Computed values

At the r2SCAN level, the 193Ir Mössbauer spectrum of La2IrSi (lanthanum iridium silicide) in Amm2 shows a Mössbauer quadrupole splitting of iridium of -4.67 mm/s, an EFG tensor eigenvalue V_zz for Ir of -30.0 ×10²¹ V/m² and an electric field gradient asymmetry η at the iridium nucleus of 0.22.

According to r2SCAN+rVV10, the 197Au Mössbauer spectrum of Sr8AuBi5 intermetallic in I-4 has a Mössbauer quadrupole splitting of gold of -0.41 mm/s, an EFG tensor eigenvalue V_zz for Au of -3.82 ×10²¹ V/m² and an electric field gradient asymmetry η at the gold nucleus of 0.00.

At the r2SCAN level, the 197Au Mössbauer spectrum of Sr8Ag3Au2 intermetallic in Cmmm shows a Mössbauer quadrupole splitting of gold of -0.24 mm/s, an EFG tensor eigenvalue V_zz for Au of -2.19 ×10²¹ V/m² and an electric field gradient asymmetry η at the gold nucleus of 0.47.

At the r2SCAN level, the 193Ir Mössbauer spectrum of Hf2IrPt5 in Pbam shows a Mössbauer quadrupole splitting of iridium of -0.81 mm/s, an EFG tensor eigenvalue V_zz for Ir of -5.12 ×10²¹ V/m² and an electric field gradient asymmetry η at the iridium nucleus of 0.44.

At the r2SCAN level, the 197Au Mössbauer spectrum of Ba7Au2N2 (barium gold nitride) in C2/m shows a Mössbauer quadrupole splitting of gold of -0.94 mm/s, an EFG tensor eigenvalue V_zz for Au of -8.83 ×10²¹ V/m² and an electric field gradient asymmetry η at the gold nucleus of 0.12.

According to r2SCAN+rVV10, the 197Au Mössbauer spectrum of Na2AuSb2 (sodium gold antimonide) in C2/m has a Mössbauer quadrupole splitting of gold of 2.04 mm/s, an EFG tensor eigenvalue V_zz for Au of 17.8 ×10²¹ V/m² and an electric field gradient asymmetry η at the gold nucleus of 0.71.

According to r2SCAN+rVV10, the 197Au Mössbauer spectrum of NiAuTe2 (nickel gold telluride) in R-3m has a Mössbauer quadrupole splitting of gold of -4.09 mm/s, an EFG tensor eigenvalue V_zz for Au of -38.6 ×10²¹ V/m² and an electric field gradient asymmetry η at the gold nucleus of 0.00.

According to r2SCAN, the 193Ir Mössbauer spectrum of Ca2NiIr2 intermetallic in Immm has a Mössbauer quadrupole splitting of iridium of -1.99 mm/s, an EFG tensor eigenvalue V_zz for Ir of -12.9 ×10²¹ V/m² and an electric field gradient asymmetry η at the iridium nucleus of 0.15.

According to r2SCAN, the 193Ir Mössbauer spectrum of IrPd2Pt in P4mm has a Mössbauer quadrupole splitting of iridium of 0.12 mm/s, an EFG tensor eigenvalue V_zz for Ir of 0.77 ×10²¹ V/m² and an electric field gradient asymmetry η at the iridium nucleus of 0.00.

At the r2SCAN+rVV10 level, the 197Au Mössbauer spectrum of Rb6AuH3Cl2 in C2/m shows a Mössbauer quadrupole splitting of gold of 0.33 mm/s, an EFG tensor eigenvalue V_zz for Au of 2.93 ×10²¹ V/m² and an electric field gradient asymmetry η at the gold nucleus of 0.67.

According to r2SCAN+rVV10, the 193Ir Mössbauer spectrum of Tl2IrBr2Cl4 in C2/m has a Mössbauer quadrupole splitting of iridium of 0.36 mm/s, an EFG tensor eigenvalue V_zz for Ir of 2.18 ×10²¹ V/m² and an electric field gradient asymmetry η at the iridium nucleus of 0.67.

At the r2SCAN level, the 197Au Mössbauer spectrum of AuAlS2 (gold aluminum sulfide) in C2 shows a Mössbauer quadrupole splitting of gold of -5.14 mm/s, an EFG tensor eigenvalue V_zz for Au of -47.1 ×10²¹ V/m² and an electric field gradient asymmetry η at the gold nucleus of 0.41.

At the r2SCAN level, the 197Au Mössbauer spectrum of Ba2IrAuGe (barium iridium gold germanide) in P4/nmm shows a Mössbauer quadrupole splitting of gold of -2.60 mm/s, an EFG tensor eigenvalue V_zz for Au of -24.5 ×10²¹ V/m² and an electric field gradient asymmetry η at the gold nucleus of 0.00.

At the r2SCAN level, the 193Ir Mössbauer spectrum of Zr2IrZn in P21/m shows a Mössbauer quadrupole splitting of iridium of 4.76 mm/s, an EFG tensor eigenvalue V_zz for Ir of 30.7 ×10²¹ V/m² and an electric field gradient asymmetry η at the iridium nucleus of 0.19.

According to r2SCAN+rVV10, the 197Au Mössbauer spectrum of TlAuPSe2S in C2/m has a Mössbauer quadrupole splitting of gold of -4.89 mm/s, an EFG tensor eigenvalue V_zz for Au of -45.9 ×10²¹ V/m² and an electric field gradient asymmetry η at the gold nucleus of 0.16.

At the r2SCAN level, the 197Au Mössbauer spectrum of LiAc4AuO8 (lithium actinium gold oxide) in Cmmm shows a Mössbauer quadrupole splitting of gold of 2.25 mm/s, an EFG tensor eigenvalue V_zz for Au of 21.2 ×10²¹ V/m² and an electric field gradient asymmetry η at the gold nucleus of 0.01.

According to r2SCAN, the 197Au Mössbauer spectrum of BaAuScS3 (barium gold scandium sulfide) in P2_1/m has a Mössbauer quadrupole splitting of gold of 2.25 mm/s, an EFG tensor eigenvalue V_zz for Au of 21.1 ×10²¹ V/m² and an electric field gradient asymmetry η at the gold nucleus of 0.21.

According to r2SCAN, the 197Au Mössbauer spectrum of LuAu3Al7 in R-3c has a Mössbauer quadrupole splitting of gold of -0.70 mm/s, an EFG tensor eigenvalue V_zz for Au of -6.01 ×10²¹ V/m² and an electric field gradient asymmetry η at the gold nucleus of 0.78.

According to r2SCAN+rVV10, the 193Ir Mössbauer spectrum of La4IrAsS2 in P2/m has a Mössbauer quadrupole splitting of iridium of 5.15 mm/s, an EFG tensor eigenvalue V_zz for Ir of 33.1 ×10²¹ V/m² and an electric field gradient asymmetry η at the iridium nucleus of 0.24.

At the r2SCAN level, the 197Au Mössbauer spectrum of PdAu2Sn2 intermetallic in C2/c shows a Mössbauer quadrupole splitting of gold of 1.09 mm/s, an EFG tensor eigenvalue V_zz for Au of 10.1 ×10²¹ V/m² and an electric field gradient asymmetry η at the gold nucleus of 0.36.

At the r2SCAN level, the 193Ir Mössbauer spectrum of Ir4Zn2InSn intermetallic in P4/mmm shows a Mössbauer quadrupole splitting of iridium of -0.35 mm/s, an EFG tensor eigenvalue V_zz for Ir of -2.10 ×10²¹ V/m² and an electric field gradient asymmetry η at the iridium nucleus of 0.77.

At the r2SCAN level, the 197Au Mössbauer spectrum of Ca3Pd7Au2 intermetallic in R-3m shows a Mössbauer quadrupole splitting of gold of -2.45 mm/s, an EFG tensor eigenvalue V_zz for Au of -23.1 ×10²¹ V/m² and an electric field gradient asymmetry η at the gold nucleus of 0.00.

At the r2SCAN level, the 193Ir Mössbauer spectrum of C15 TmIr2 shows a Mössbauer quadrupole splitting of iridium of -3.44 mm/s, an EFG tensor eigenvalue V_zz for Ir of -22.3 ×10²¹ V/m² and an electric field gradient asymmetry η at the iridium nucleus of 0.00.

At the r2SCAN level, the 193Ir Mössbauer spectrum of Zr5Ir in C2/m shows a Mössbauer quadrupole splitting of iridium of -2.09 mm/s, an EFG tensor eigenvalue V_zz for Ir of -13.2 ×10²¹ V/m² and an electric field gradient asymmetry η at the iridium nucleus of 0.43.

According to r2SCAN+rVV10, the 197Au Mössbauer spectrum of BaPdAuBi2 intermetallic in P2_1/m has a Mössbauer quadrupole splitting of gold of -0.71 mm/s, an EFG tensor eigenvalue V_zz for Au of -6.58 ×10²¹ V/m² and an electric field gradient asymmetry η at the gold nucleus of 0.27.

According to r2SCAN, the 193Ir Mössbauer spectrum of Ti2IrIn in P4/mmm has a Mössbauer quadrupole splitting of iridium of -0.72 mm/s, an EFG tensor eigenvalue V_zz for Ir of -4.68 ×10²¹ V/m² and an electric field gradient asymmetry η at the iridium nucleus of 0.00.

According to r2SCAN, the 197Au Mössbauer spectrum of Sr4Au2In5 intermetallic in P2/m has a Mössbauer quadrupole splitting of gold of 3.27 mm/s, an EFG tensor eigenvalue V_zz for Au of 30.6 ×10²¹ V/m² and an electric field gradient asymmetry η at the gold nucleus of 0.21.

At the r2SCAN level, the 197Au Mössbauer spectrum of CaPdAuGe in P4/nmm shows a Mössbauer quadrupole splitting of gold of -1.36 mm/s, an EFG tensor eigenvalue V_zz for Au of -12.9 ×10²¹ V/m² and an electric field gradient asymmetry η at the gold nucleus of 0.00.

According to r2SCAN, the 193Ir Mössbauer spectrum of WFeNiIr intermetallic in I-4m2 has a Mössbauer quadrupole splitting of iridium of -1.61 mm/s, an EFG tensor eigenvalue V_zz for Ir of -10.4 ×10²¹ V/m² and an electric field gradient asymmetry η at the iridium nucleus of 0.00.

According to r2SCAN, the 193Ir Mössbauer spectrum of CaCd2IrO6 (calcium cadmium iridium oxide) in P2_1/c has a Mössbauer quadrupole splitting of iridium of -1.82 mm/s, an EFG tensor eigenvalue V_zz for Ir of -10.5 ×10²¹ V/m² and an electric field gradient asymmetry η at the iridium nucleus of 0.88.

According to r2SCAN, the 193Ir Mössbauer spectrum of CrIrAl5 intermetallic in P4/mmm has a Mössbauer quadrupole splitting of iridium of 2.13 mm/s, an EFG tensor eigenvalue V_zz for Ir of 13.8 ×10²¹ V/m² and an electric field gradient asymmetry η at the iridium nucleus of 0.00.

At the r2SCAN level, the 197Au Mössbauer spectrum of La4Au in I4/mmm shows a Mössbauer quadrupole splitting of gold of -1.40 mm/s, an EFG tensor eigenvalue V_zz for Au of -13.2 ×10²¹ V/m² and an electric field gradient asymmetry η at the gold nucleus of 0.00.